Simulation summary

r²SCAN+rVV10 run on ferroelectric orthorhombic (Pca2_1) Hf0.5Zr0.5O2(111) sandwiched between short-circuited Rh(111) electrodes, 6 cation planes thick, ordered alloy, fcc Rh strained to fit the film, abrupt single-domain model, polarization counted from cubic fluorite, with 1/2 O removed and 1/2 N added for each outermost cation at its top interface, polarized away from the top interface, at the interface that the polarization points toward (remark: not checked against measurements) finished: areal density of contacts from the film's O to the electrode's Rh = 6.6 per nm², shortest length of contacts from the film's O to the electrode's Rh = 2.01 Å, mean length of contacts from the film's O to the electrode's Rh = 2.06 Å, areal density of contacts from the film's Zr to the electrode's Rh = 17.7 per nm², shortest length of contacts from the film's Zr to the electrode's Rh = 2.85 Å, mean length of contacts from the film's Zr to the electrode's Rh = 3.35 Å
r²SCAN+rVV10 run on a shorted capacitor of tetragonal (P4mm) KNbO3 (001) between Rh-ended RhAl(001) electrodes, 16 cation planes thick, ending in NbO2 below and KO above, CsCl-type RhAl strained to fit the film, abrupt single-domain model, polarized toward the top interface, reached by spontaneous reversal from the opposite polarity, at the interface that the polarization points toward (remark: not checked against measurements; the electrode is strained by up to 5.6%) finished: areal density of contacts from the film's O to the electrode's Rh = 6.3 per nm², shortest length of contacts from the film's O to the electrode's Rh = 2.21 Å, mean length of contacts from the film's O to the electrode's Rh = 2.21 Å, areal density of contacts from the film's K to the electrode's Rh = 31.7 per nm², shortest length of contacts from the film's K to the electrode's Rh = 2.61 Å, mean length of contacts from the film's K to the electrode's Rh = 3.48 Å